Simulation summary

We ran r2SCAN + SOC on Cu3VSeS3 (R3m) (remark: The undoped crystal's own electrons and holes change the coefficient by 10 μV/K or more up to 10¹⁸ per cm³ at 900 K, and the second set's often at heavier doping and lower temperature too. Those values hang on the gap, and on giving electrons and holes the same relaxation time. r2SCAN usually makes a gap too narrow. HSE06 gives these bands a gap of 1.88 eV) and found that its ni at 600 K is 8.5e+15 cm^-3 and its ni at 900 K is 6.7e+17 cm^-3. When CaSn2S3 (I4/mmm) is calculated with r2SCAN + SOC (remark: The undoped crystal's own electrons and holes change the coefficient by 10 μV/K or more up to 10¹⁹ per cm³ at 600 K and up to 10¹⁹ at 900 K, and the second set's often at heavier doping and lower temperature too. Those values hang on the gap, and on giving electrons and holes the same relaxation time. r2SCAN usually makes a gap too narrow. HSE06 gives these bands a gap of 0.47 eV), the ni at room temperature is 2.4e+16 cm^-3, the ni at 600 K is 1.6e+18 cm^-3 and the ni at 900 K is 8.7e+18 cm^-3. We ran r2SCAN + SOC on Nb(S2)(P2S6) (Cmce) (remark: The undoped crystal's own electrons and holes change the coefficient by 10 μV/K or more up to 10¹⁸ per cm³ at 900 K, and the second set's often at heavier doping and lower temperature too. Those values hang on the gap, and on giving electrons and holes the same relaxation time. r2SCAN usually makes a gap too narrow. HSE06 gives these bands a gap of 2.25 eV; The holes are so heavy that they may hop rather than move in bands, which the calculation assumes) and found that its ni at 900 K is 5.5e+16 cm^-3. When triclinic FeSi4P4 (P1, #1) is calculated with r2SCAN + SOC (remark: The undoped crystal's own electrons and holes change the coefficient by 10 μV/K or more up to 10¹⁸ per cm³ at 900 K, and the second set's often at heavier doping and lower temperature too. Those values hang on the gap, and on giving electrons and holes the same relaxation time. r2SCAN usually makes a gap too narrow. HSE06 gives these bands a gap of 1.76 eV), the ni at 600 K is 1.3e+15 cm^-3 and the ni at 900 K is 1.7e+17 cm^-3. We ran r2SCAN + SOC on rhombohedral SnP2Se3S3 (R3, #146) (remark: The undoped crystal's own electrons and holes change the coefficient by 10 μV/K or more up to 10¹⁸ per cm³ at 900 K, and the second set's often at heavier doping and lower temperature too. Those values hang on the gap, and on giving electrons and holes the same relaxation time. r2SCAN usually makes a gap too narrow. HSE06 gives these bands a gap of 1.51 eV) and found that its ni at 600 K is 5.2e+15 cm^-3 and its ni at 900 K is 3.9e+17 cm^-3. When orthorhombic GaBiSe3 (Ama2, #40) is calculated with HSE06 + SOC, the ni at 900 K is 1.3e+16 cm^-3. When orthorhombic MgBa2SbAs (Cmc2_1, #36) is calculated with r2SCAN + SOC (remark: The undoped crystal's own electrons and holes change the coefficient by 10 μV/K or more up to 10¹⁸ per cm³ at 900 K, and the second set's often at heavier doping and lower temperature too. Those values hang on the gap, and on giving electrons and holes the same relaxation time. r2SCAN usually makes a gap too narrow. HSE06 gives these bands a gap of 1.24 eV), the ni at 600 K is 1.4e+15 cm^-3 and the ni at 900 K is 9.3e+16 cm^-3. When rhombohedral GaCdSbS (R3m, #160) is calculated with r2SCAN + SOC (remark: The undoped crystal's own electrons and holes change the coefficient by 10 μV/K or more up to 10¹⁸ per cm³ at 600 K and up to 10¹⁹ at 900 K, and the second set's often at heavier doping and lower temperature too. Those values hang on the gap, and on giving electrons and holes the same relaxation time. r2SCAN usually makes a gap too narrow. HSE06 gives these bands a gap of 0.68 eV), the ni at room temperature is 1.7e+15 cm^-3, the ni at 600 K is 2.1e+17 cm^-3 and the ni at 900 K is 1.5e+18 cm^-3. We ran r2SCAN + SOC on Cs2AgInCl6 double perovskite (Fm-3m) and found that its ni at 900 K is 7e+15 cm^-3. We ran HSE06 + SOC on orthorhombic RuSi2 (Cmce, #64) and found that its ni at 600 K is 4.1e+14 cm^-3 and its ni at 900 K is 5e+16 cm^-3. When rhombohedral Sb2TeS2 (R3m, #160) is calculated with HSE06 + SOC, the ni at 600 K is 6.6e+16 cm^-3 and the ni at 900 K is 1.3e+18 cm^-3. We ran r2SCAN + SOC on tetragonal BiMgCa2N (P4/mmm, #123) (remark: The undoped crystal's own electrons and holes change the coefficient by 10 μV/K or more up to 10²⁰ per cm³ at 300 K, up to 10²⁰ at 600 K and up to 10²⁰ at 900 K, and the second set's often at heavier doping and lower temperature too. Those values hang on the overlap, and on giving electrons and holes the same relaxation time. r2SCAN can close a real gap. HSE06 gives these bands no gap) and found that its ni at room temperature is 1.8e+19 cm^-3, its ni at 600 K is 2.9e+19 cm^-3 and its ni at 900 K is 4.7e+19 cm^-3.